Simulation summary

Crystal, Space group, System, Method, Remark, Result
GaN (P63mc) with Se on 2.08% of the N sites (9.2×10²⁰ cm⁻³), -, "periodic array of neutral dopants, at the undoped r2SCAN lattice, no spin-orbit coupling", r²SCAN, the same calculation in HSE06 missed its lab check, Drude effective mass in the c direction of the dopant-free host with the same number of electrons in rigid bands 0.389 m0; optical mass tensor component normal to c for undoped host bands rigidly filled to the same electron density 0.437 m0
InCl3 adsorbed on bare Mo(110), -, "coverage 0.89 per nm², reacted: split into In (on Mo) and 3 × Cl (on Mo), 3 In-Cl bonds opened", r2SCAN+rVV10, -, length of the shortest adsorbate-to-surface In-Mo bond 2.79 Å; length of the shortest adsorbate-to-surface Cl-Mo bond 2.50 Å
tetragonal (P42/nmc) Hf0.5Zr0.5O2 with Sb on 6.25% of the cation sites and compensating vacancies on 1.56% of the O sites, -, "stress-free, one quasi-random Hf15Zr15Sb2O63 cell", LDA, "not checked against measurements; the tetragonal cell is distorted, and is tetragonal only on average", average ion-clamped dielectric constant ε∞ 5.48
amorphous In-Ga-Zn oxide (In:Ga:Zn = 2:1:3), -, "O atom (bonded to 1 In and 2 Zn; 3.39 Å from the defect) at an O vacancy (charge 0; the missing O was bonded to 1 In, 2 Ga and 1 Zn; nearest metals Ga at 1.5 Å, In at 1.9 Å, Zn at 2.0 Å, Ga at 2.4 Å and In at 3.2 Å)", HSE06 on r2SCAN geometries, such values missed their lab check; a learned potential made the glass, C_Q(¹⁷O) 5.51 MHz
O interstitial in amorphous In-Ga-Zn-O (In:Ga:Zn = 1:2:1), -, "at a site where it rests at charge 0 as a peroxide ion, with O bonded to Ga at 1.93 Å, Zn at 2.11 Å, and O bonded to Ga at 1.93 Å, In at 2.23 Å, Fermi level at the conduction band minimum, against ½O2", r²SCAN, "a learned potential made the glass; not checked against measurements, and a related check on crystals missed; one site in one model", energy of formation for charge state 0 0.99 eV; energy of formation for charge state -2 -0.87 eV
indium(III) phosphide (InP), "F-43m, #216", "substitutional C on the P sublattice at an anti-phase boundary on (110), with an in-plane translation away from the ideal structure, q = -1", PBEsol on r2SCAN geometries, not checked against measurements; the reference site may not be converged, segregation energy at the site closest to the fault plane (negative = bound) -0.232 eV
reaction cyclo[CH₂CH₂CH₂CH₂CHCH]* → cyclo[CH₂CH₂CH₂CHCHCH]* + H* on Si-terminated Mo₃Si(110), -, -, harmonic transition-state theory on optB88-vdW//rev-vdW-DF2, the same calculation in rev-vdW-DF2 missed its lab check on barriers, "log10 of the forward rate constant in s⁻¹ at 200 °C 6.9; log10 of the forward rate constant in s⁻¹ at 300 °C 7.7; log10 of the forward rate constant in s⁻¹ at 400 °C 8.3; log10 of the reverse rate coefficient in s⁻¹ per surface site at 300 °C, for unit coverages of the reacting species 8.4; log10 of the reactive sticking probability at 300 °C -2.9"
the gas-phase dissociation WF2Cl⁺ → WFCl⁺ + F, -, -, ωB97M-V//ωB97X-D3(BJ), not checked against measurements; a ground state's spin is unsure, dissociation energy D_0 5.43 eV
non-crystalline InGaZnO₄, -, "O atom (bonded to 2 In and 2 Zn; 3.32 Å from the defect) at an O vacancy holding one H (charge -1; as H on metal; the missing O was bonded to 2 In and 1 Ga; nearest metals Ga at 2.1 Å, Ga at 2.3 Å, In at 2.6 Å, In at 2.8 Å and In at 3.5 Å)", r²SCAN, "such values missed their lab check; a learned potential made the glass; it may ionize in a larger cell; metals trap two of the electrons, and in HSE06 such forms are almost never as stable as charge +1", C_Q(¹⁷O) -1.55 MHz; quadrupole asymmetry parameter η 0.43
amorphous oxide with a metal composition of In:Ga:Zn = 5:1:6, -, "In atom (bonded to 5 O at 2.03 to 2.24 Å), defect-free, melt-quenched sample 4", r²SCAN, "such values missed their lab check, which had only other elements; a learned potential made the glass", indium-115 quadrupolar coupling C_Q 193 MHz; quadrupole asymmetry parameter η 0.61
gas-phase reaction ZrCl3(NC4H8) → ZrCl3 + NC4H8, -, NC4H8: pyrrolidino, CCSD(T)//PBE0-D3(BJ), not checked against measurements, bond dissociation enthalpy at 298 K 378.7 kJ/mol
diamond cubic silicon, "Fd-3m, #227", "platinum at a substitutional site, charge -1, spin 1/2, about C1 symmetry, nucleus: Si with 1 Pt at 2.31 Å and 3 Si at 2.31 to 2.41 Å, 2.31 Å from the atom with the most spin", PBEsol on HSE06 geometries, not the lowest state that a search found; the ground state is unsure, Voronoi atomic spin population ρ 0.016 electrons
Zn₄NaSb₃, "P6₃/mmc, #194", cell and coordinates from the r²SCAN meta-GGA, HSE06, "its Fermi surface is small, so slight doping could change this greatly; it has a gap, or nearly one, in some functional, so may be no metal", areal ballistic conductance for transport normal to the (0001) plane 0.00402 ×10¹⁵ S/m²; areal ballistic conductance for transport normal to the (10-10) plane 0.0120 ×10¹⁵ S/m²; areal ballistic conductance for transport normal to the (11-20) plane 0.0122 ×10¹⁵ S/m²; areal ballistic conductance for transport normal to the (10-11) plane 0.0119 ×10¹⁵ S/m²
Ti in place of one N atom in the top plane of the N-terminated ε-TaN(10-11) surface, -, Ti moves off-site on relaxation, RPBE on rescaled rev-vdW-DF2 geometries, "the same calculation in rev-vdW-DF2 missed its lab check on pure metals; magnetic, but relaxed without spin; reference state: metastable, as a structure with a displaced host atom lies over 1 eV lower", segregation energy ΔE_seg referenced to a like site 4.8 Å beneath the surface (negative values favour this site) -5.46 eV
M-phase (P21/c) HfO₂ (-111) film with 6 layers of metal ions and vacuum on both sides, -, "bare, doped with 1 La for Hf and 1 interstitial H per 44 Å² cell, dopants in the outermost cation layer", one-shot HSE06 on r2SCAN+rVV10 orbitals and geometries, not checked against measurements, "solution energy relative to hexagonal La₂O₃, H₂O and monoclinic HfO₂ -1.822 eV per La"
gaseous GaMe(SiMe3), -, name: methyl(trimethylsilyl)gallium, ωB97M-V//ωB97X-D3(BJ), -, excess-electron orbital RMS radius (optimised anion) 2.3 Å